Calculated properties

With MS0, we obtain for tetragonal Co2MnTi in P4/mmm (remark: doubtful) a density of states within about 0.2 eV of the Fermi level of 0.261 states/eV per atom, a mean Fermi velocity of 4.658 10⁵ m/s, a spin polarisation near the Fermi level of 41.88 % and a largest spin moment on one atom of 3.276 μB.
With AM05, we obtain for orthorhombic SnCuNi in Imma (at 4.5 GPa) a density of states within about 0.2 eV of the Fermi level of 0.573 states/eV per atom.
With GAM, we obtain for tetragonal MnCs2F2I4 in I4/mmm a density of states within about 0.2 eV of the Fermi level of 0.237 states/eV per atom, a spin polarisation near the Fermi level of 32.64 % and a largest spin moment on one atom of 3.448 μB.
With HSE06, we obtain for orthorhombic Zn2Ba3Ge2 in Immm a shear modulus (Hill average) of 19.57 GPa, a Young's modulus (Hill average) of 48.83 GPa, a Poisson's ratio (Hill average) of 0.248, a longitudinal speed of sound in a polycrystal of 3.356 km/s, a transverse speed of sound in a polycrystal of 1.943 km/s and an elastic Debye temperature of 203.3 K.
Calculations on Sc2Cu11AuIn2 in I4/mmm with PET-OMat-S (machine-learned potential) yield a volume of 15 Å³/atom.
Calculations on cubic CaSiSe3 in Pm-3m with GAM yield a lowest optical phonon at the zone centre (negative if imaginary) of -153.0 cm⁻¹.
Calculations on a two-dimensional structure of AlSe (-2% biaxial strain in its plane) with PBEsol yield an electron affinity of 4.0 eV.
With r2SCAN, we obtain for MgHgPb2As4 in I-4 (+0.5% biaxial strain in the (001) plane) a volume of 30 Å³/atom.
With r2SCAN+rVV10, we obtain for MnNbSe3 in P21/m (remark: doubtful: this method may have relaxed the cell to another structure than the given one) a formation energy of -0.9 eV/atom.
Calculations on cubic NiPbO3 in Pm-3m with HSE12s (remark: without LO-TO splitting) yield a highest zone-center phonon frequency of 495 cm-1.
With LDA, we obtain for tetragonal SnIn2ZnAs4 in I-42m a volume of 26 Å³/atom.
With HSE06, we obtain for cubic Co11Si5 in Pm-3m a volume of 11 Å³/atom.
Calculations on rhombohedral Al5B2P2As5 in R3m (+1% biaxial strain in the (0001) plane) with GFN1-xTB (tight binding) yield a volume of 19 Å³/atom.
Calculations on cubic MnCo4AgSe8 in F-43m with SCAN+rVV10 yield a net magnetic moment of 0.3 μB/atom.
Calculations on UPt4B in P6/mmm with HISS (remark: doubtful: the cells may be in different spin or electronic states, so their differences needn't come from the stated change) yield a net magnetic moment of 0.3 μB/atom.
With PBEsol, we obtain for tetragonal AlPt12Cr3 in P4/mmm a calculated band gap of 0.0 eV.